First-principles data

orthorhombic Cd3ZnPbSeTe4 (space group C222, No. 21), using the Cd3ZnHgSeTe4 cell parameters
functional: rSCAN
conduction-band effective mass: 0.20 m0

rhombohedral ordered Na0.5Li0.5AsF6 (space group R-3m, No. 166)
functional: r²SCAN
conduction-band effective mass: 1.07 m0

ZrSiC2 (space group Cm)
functional: DFT-LDA
remark: doubtful
conduction-band effective mass: 1.75 m0

SnSi6C7 (space group R3m), at 2 GPa
functional: GGA-PBE
conduction-band effective mass: 0.43 m0

orthorhombic ordered GeS0.5Se0.5 (space group Pmn21, No. 31)
functional: GLLB-SC
remark: doubtful
conduction-band effective mass: 0.34 m0

hexagonal Al2NP (space group P-6m2, No. 187)
functional: optB88-vdW
remark: doubtful: it relaxed to a cell whose proportions differ from the given one's by over 8%
conduction-band effective mass: 0.19 m0

cubic Cs2PdF6 (space group Fm-3m, No. 225)
functional: GGA-PBEsol
conduction-band effective mass: 3.13 m0

In2GaAlAs4 (space group Pmm2), -1.6% biaxial strain in the (100) plane
functional: PBE+D4
conduction-band effective mass: 0.03 m0

trigonal ScYAl2O6 (space group P-3m1, No. 164), pressurized to 10 GPa
functional: GGA-PBE
conduction-band effective mass: 0.44 m0

K2Au4CdS4 (space group Ibam)
functional: GGA-PBE
remark: doubtful
conduction-band effective mass: 0.58 m0

triclinic VAsO5 (vanadium(V) oxide arsenate) (space group P-1, No. 2), biaxially strained by +3% in the (001) plane, cell otherwise fixed
functional: GLLB-SC
remark: doubtful
conduction-band effective mass: 5.82 m0

tetragonal Ca4ZnO5 (space group I4/mmm, No. 139)
functional: GGA-PBEsol
conduction-band effective mass: 0.45 m0

tetragonal Hf2TiSiO8 (space group I-4m2, No. 119), ε_biax = +1% in the (001) plane
functional: DFT-LDA
conduction-band effective mass: 1.63 m0

triclinic In2Ge4O11 (space group P-1, No. 2)
functional: rev-vdW-DF2
conduction-band effective mass: 0.31 m0

tetragonal CaPbTe2 (space group P4/mmm, No. 123), ε_biax = +2.4% in the (001) plane
functional: TPSS
conduction-band effective mass: 0.15 m0

Al4Se3S (space group P3m1)
functional: PBEsol+D3(BJ)
conduction-band effective mass: 0.47 m0

orthorhombic TaNbS5 (space group Pmm2, No. 25)
functional: GGA-PBE
conduction-band effective mass: 1.01 m0

tetragonal ordered SrZr0.5Ti0.5O3 (space group I4/m, No. 87), uniaxial [110] strain of -2.25%, laterally clamped
functional: r²SCAN
remark: doubtful
conduction-band effective mass: 0.81 m0

Pb2SnTiO6 (space group Fm-3m), at 6 GPa
functional: r²SCAN
conduction-band effective mass: 0.29 m0

PbSbS2Br (space group C2/m), +1% uniaxial strain along [100]
functional: GGA-PBEsol
conduction-band effective mass: 0.31 m0

hexagonal PbSi2C3 (space group P63mc, No. 186)
functional: GGA-PBEsol
conduction-band effective mass: 0.59 m0

orthorhombic BrF3 (bromine(III) fluoride) (space group Cmc21, No. 36), [001] axis strained uniaxially by +2%
functional: r²SCAN
conduction-band effective mass: 1.56 m0

trigonal ordered ZnS0.5Se0.5 (space group P3m1, No. 156), ε_biax = -1.5% in the (0001) plane
functional: GGA-PBE
conduction-band effective mass: 0.14 m0

trigonal CaMg2Bi2 (space group P-3m1, No. 164)
functional: GGA-PBEsol
conduction-band effective mass: 0.05 m0

BiAsO4 (space group I41/a), +1% biaxial strain in the (001) plane
functional: AM05
conduction-band effective mass: 0.55 m0

hexagonal AcCl3 (actinium(III) chloride) (space group P63/m, No. 176), using the AcBr3 cell parameters
functional: r²SCAN
conduction-band effective mass: 1.37 m0

AlGaP2 (space group P-4m2), -3% biaxial strain in the (001) plane
functional: WC
conduction-band effective mass: 0.36 m0

trigonal ordered Ga0.5Al0.5N (space group P3m1, No. 156)
functional: GGA-PBE
conduction-band effective mass: 0.23 m0

hexagonal ordered ScGa0.5Al0.5O3 (space group P-6m2, No. 187)
functional: mBJ
conduction-band effective mass: 0.70 m0

rhombohedral InAlO3 (space group R3c, No. 161), biaxially strained by +1% in the (10-10) plane, cell otherwise fixed
functional: DFT-LDA
conduction-band effective mass: 0.27 m0

rhombohedral BaAl2SnO6 (space group R32, No. 155), pressurized to 5 GPa
functional: WC
remark: doubtful: the gap is so narrow that the bands may be inverted
conduction-band effective mass: 0.19 m0

orthorhombic Na2TeO3 (sodium tellurate(IV)) (space group Pma2, No. 28), [100] axis strained uniaxially by +0.75%
functional: RPBE
conduction-band effective mass: 0.97 m0